Computed values

V_O plus 2 N replacing 2 neighboring O, near the a-SiO₂/a-InGaZnO₄ heterointerface, 2.2 Å into the a-InGaZnO₄ from interface 1 by r²SCAN (remark: one site in one model; shallow levels aren't counted) => stable charge state at the VBM of amorphous InGaZnO₄ 2 e, stable defect charge for the Fermi level at the bottom of the conduction band of amorphous InGaZnO₄ 0.00 e